Simulation summary

When SrRhCu2 (R-3m) is calculated with DFT-r2SCAN, the interband ε2 (3 eV) is 9.1 and the interband ε2 (5 eV) is 4.2.

When intermetallic YAg7Ga5 (Imm2) is calculated with DFT-r2SCAN, the interband ε2 (0.5 eV) is 97, the interband ε2 (0.75 eV) is 76, the interband ε2 (1 eV) is 71, the interband ε2 (1.25 eV) is 46, the interband ε2 (1.5 eV) is 38 and the interband ε2 (2 eV) is 22.

We ran DFT-r2SCAN on intermetallic Ba2Ga5Al3 (Ibam) and found that its interband ε2 (0.5 eV) is 49, its interband ε2 (0.75 eV) is 31, its interband ε2 (1 eV) is 23, its interband ε2 (1.25 eV) is 24, its interband ε2 (1.5 eV) is 26 and its interband ε2 (2 eV) is 28.

When intermetallic TiFeRh4Zn2 (P4/mmm) is calculated with DFT-r2SCAN, the interband ε2 (0.5 eV) is 22, the interband ε2 (0.75 eV) is 30, the interband ε2 (1 eV) is 41, the interband ε2 (1.25 eV) is 37, the interband ε2 (1.5 eV) is 32 and the interband ε2 (2 eV) is 28.